At the r2SCAN on HSE06 geometries level, O_i-O_i in A-lanthanum(III) oxide (charge -1, spin 1/2, about C1 symmetry, nucleus: O with 4 La at 2.34 to 2.41 Å and 2 O at 2.41 to 2.56 Å, 2.41 Å from the atom with the most spin) (remark: this charge is never the stable one) shows a ¹⁷O quadrupole coupling constant of -1.32 MHz and a N↑ − N↓ in the atom's Voronoi cell of 0.142 electrons.
According to HSE06 ΔSCF, an O atom (bonded to 2 Si at 1.61 to 1.67 Å with an angle of 135°; 3.3 Å from the defect's centre; 0.8 Å into the amorphous SiO2 from the interface) at a Si dangling bond (backed by three Si) (charge -1; 0.5 Å into the Si from the interface) in a stack of SiO2 on Si(001) under 1.5% biaxial compression (remark: atoms' shifts narrowly missed their lab check; one small model of the interface) has a change in the same atom's O 1s binding energy on introducing the defect of -0.58 eV.
According to HSE06+D3(BJ)//r2SCAN+rVV10, Sb_6 cluster on β-Si3N4(10-10) with 4.5 NH2 and 4.5 NH groups per nm² (most favorable adsorption geometry found, cluster unreacted with the surface) (remark: the same calculation in r2SCAN+rVV10 missed its lab check) has a −E_form per atom of the adsorbed cluster, relative to isolated adatoms (positive = stable) of 1.91 eV, a per-atom atomization energy of the supported cluster, to free atoms and the bare surface of 2.50 eV and a binding energy relative to separate adsorbed clusters of 4 and 2 atoms (positive if bound) of 0.87 eV.
According to HISS, Ta on Al's site in α-Al2O3 (R-3c) (net spin 3 μB at charge -1 and 2 μB at charge -2) (remark: such values missed their lab check) has a relaxation energy in charge state -1, from the equilibrium geometry of charge state -2 of 2.51 eV.
According to r2SCAN, the Ni_Y defect in cubic yttrium(III) oxide (Y site in a shell of 6 O, mean radius 2.28 Å, charge states -2 and -3 with net moments of 1 μB and 0 μB respectively, the -2 state being metastable) (remark: it has rearranged away from the named sites) has a mass-weighted atomic displacement between the relaxed -2 and -3 charge states of 3.65 amu^½ Å and a maximum atomic displacement between charge states -2 and -3 of 0.42 Å.
According to HSE06 ΔSCF on r2SCAN+rVV10 geometries, an F atom (bonded to 2 Hf of the surface; F-surface Hf 2.08 to 2.16 Å) of reacted hexafluorobutadiene (split into C4F4 (on Hf and O) and 2 × F (on Hf)) on clean m-HfO2(001) (surface concentration Γ = 0.95 nm⁻²) (remark: its lab check passed, but had no case like this; the surface is metastable, as it has a lower form; other products may be lower) has a F 1s binding energy (referenced to the vacuum level of the adsorbate-free surface, calibrated to one measured line) of 690.18 eV.
At the r2SCAN molecular dynamics level, the recoil ejection of Ga from the surface of bare GaN(10-10) slab (θ = 25° from the outward normal, φ random over open azimuths, Ga with 3 Ga-N surface bonds sitting 0.26 Å beneath the highest atom, 0.99 nm² cell, T = 0 K) (remark: not checked against measurements) shows a minimum recoil kinetic energy needed to escape the surface of 10.4 eV and a threshold recoil energy divided by the unrelaxed removal energy of 1.16.
According to HISS, interstitial oxygen in low-density amorphous InGaZnO4 (4.75 g/cm³) (site hosting a peroxide anion at net defect charge 0, cation–O distances 1.91 Å (Ga) and 2.03 Å (Zn) for one atom, 1.89 Å (Ga) and 2.20 Å (Zn) for the other, electron chemical potential at the CBM, ½O2 reference state) (remark: a learned potential made the glass; not checked against measurements, and a related check on crystals missed; one site in one model; a lower form exists) has an E_form, charge state 0 of 0.91 eV.